| formula | space group | system | functional | remark | static relative permittivity |
|---|---|---|---|---|---|
| Ca3Al2GaSi2NbO14 | C2 | - | DFT-r2SCAN | - | 17.2 |
| ordered ZnSi0.5Ge0.5N2 | Pc | - | DFT-PBEsol | - | 10.1 |
| Ca2InSbO6 | C2/m | +1.6% equibiaxial strain in (100), other strain components zero | DFT-r2SCAN | - | 38.6 |
| SrNiTeO6 | P312 | +3.6% (0001) biaxial strain | DFT-PBEsol | doubtful | 11.8 |
| Be2TeSe | Cmmm | - | DFT (LDA) | - | 7.9 |
| Th2N2Se | P-3m1 | +1% [1-100] uniaxial strain | DFT-r2SCAN | - | 21.6 |
| strontium hafnium vanadium oxide SrHfV2O8 | C2/m | +0.75% [001] uniaxial strain | DFT-PBEsol | - | 14.4 |
| ordered Al0.5In0.5N | P-4m2 | +3% [100] uniaxial strain, lateral dimensions fixed | DFT-PBEsol | doubtful | 11.6 |
| Si2CN4 | Aea2 | +1% equibiaxial strain in (001), other strain components zero | r²SCAN+D4 | - | 6.3 |
| cesium lithium titanium telluride Cs2Li2TiTe4 | C222 | - | DFT-r2SCAN | - | 8.6 |
| SrCaMgAsSb | Cmc21 | - | DFT-PBEsol | doubtful | 16.4 |
| scandium lanthanum bismuth oxide Sc2LaBiO6 | Cc | - | DFT-PBEsol | - | 36.2 |
| Sr2TaNO3 | Cmcm | -3.6% biaxial strain in the (010) plane | DFT-r2SCAN | doubtful | 57.3 |
| magnesium lanthanum copper phosphide MgLaCuP2 | P3m1 | -1.6% (11-20) biaxial strain | DFT-PBEsol | doubtful | 21.2 |
| Li4OI2 | I4/mmm | - | DFT-PBEsol | - | 11.1 |
| ordered CsK0.5Rb0.5Te | P-4m2 | - | DFT-PBEsol | - | 6.4 |